First-principles data

Q: What does MACE-MPA-0 (machine-learned potential) give for Pb5SSe2Te2 [R3m]?
A: The formation energy is -0.5 eV/atom.

Q: What does PBEsol give for Ba2Zn4Al2SiGe [Amm2]?
A: The formation energy is -0.3 eV/atom.